Simulation summary

w-aluminium nitride, hydrogen–germanium defect pair (Hᵢ–Ge_{Al}), charge +1, spin 1/2, about Cs symmetry, nucleus: H with 3 Al at 1.93 to 1.99 Å and 3 N at 2.10 to 2.16 Å, part of the defect and with the most spin; HSE06 (remark: this charge is never the stable one); A_iso(¹H) 1171 MHz; ¹H dipolar hyperfine coupling T (A∥ = a_iso + 2T) -0.81 MHz; spin density integrated over the atom's Voronoi cell 0.546 electrons; atomic s spin population ρs (PAW sphere) 0.306 electrons; p-orbital spin population in the atom's PAW sphere 0.001 electrons